Simulation summary

In1 Mg2 Rh4 Sn1 [P4/mmm]
functional: DFT (r2SCAN)
interband part of Im ε(ω) at a photon energy of 0.5 eV: 15
interband part of Im ε(ω) at a photon energy of 0.75 eV: 19
interband part of Im ε(ω) at a photon energy of 1 eV: 27
interband part of Im ε(ω) at a photon energy of 1.25 eV: 26
interband part of Im ε(ω) at a photon energy of 1.5 eV: 23
interband part of Im ε(ω) at a photon energy of 2 eV: 19

Ga1 Ir1 Rh1 Ta1 [I-4m2]
functional: DFT (r2SCAN)
interband part of Im ε(ω) at a photon energy of 0.5 eV: 40
interband part of Im ε(ω) at a photon energy of 0.75 eV: 31
interband part of Im ε(ω) at a photon energy of 1 eV: 24
interband part of Im ε(ω) at a photon energy of 1.25 eV: 27
interband part of Im ε(ω) at a photon energy of 1.5 eV: 23
interband part of Im ε(ω) at a photon energy of 2 eV: 22

Mg5 Sn2 Sr1 [Immm]
functional: DFT (r2SCAN)
interband part of Im ε(ω) at a photon energy of 3 eV: 17
interband part of Im ε(ω) at a photon energy of 5 eV: 2.9

Ni3AuGe6 [R-3m]
functional: DFT (r2SCAN)
interband part of Im ε(ω) at a photon energy of 3 eV: 19
interband part of Im ε(ω) at a photon energy of 5 eV: 10

Be2 Ni3 Y1 [P6/mmm]
functional: DFT (r2SCAN)
interband part of Im ε(ω) at a photon energy of 0.5 eV: 96
interband part of Im ε(ω) at a photon energy of 0.75 eV: 52
interband part of Im ε(ω) at a photon energy of 1 eV: 36
interband part of Im ε(ω) at a photon energy of 1.25 eV: 34
interband part of Im ε(ω) at a photon energy of 1.5 eV: 28
interband part of Im ε(ω) at a photon energy of 2 eV: 12

Au6 Hf1 Zr2 [C2/m]
functional: DFT (r2SCAN)
interband part of Im ε(ω) at a photon energy of 3 eV: 14
interband part of Im ε(ω) at a photon energy of 5 eV: 14

Al2 Ba1 Mg1 Zn4 [R-3m]
functional: DFT (r2SCAN)
interband part of Im ε(ω) at a photon energy of 3 eV: 16
interband part of Im ε(ω) at a photon energy of 5 eV: 2.5

Ge2 Pt1 Si1 Sr1 [I4mm]
functional: DFT (r2SCAN)
interband part of Im ε(ω) at a photon energy of 0.5 eV: 48
interband part of Im ε(ω) at a photon energy of 0.75 eV: 33
interband part of Im ε(ω) at a photon energy of 1 eV: 31
interband part of Im ε(ω) at a photon energy of 1.25 eV: 28
interband part of Im ε(ω) at a photon energy of 1.5 eV: 19
interband part of Im ε(ω) at a photon energy of 2 eV: 14